Computed values

ordered Sn0.2Ge0.8 in C2/m, no. 12
functional: r2SCAN
remark: doubtful: it includes the strain energy of another functional's geometry
formation energy: 0.0 eV/atom

indium gallium oxide InGaO3 in R32, no. 155
functional: PBEsol
formation energy: -1.8 eV/atom

NiAgCu2 intermetallic in I-4m2, no. 119
functional: PBEsol
formation energy: 0.1 eV/atom

AlGa2PAs2 in Pm, no. 6
functional: rSCAN
remark: doubtful: it includes the strain energy of another functional's geometry
formation energy: -0.5 eV/atom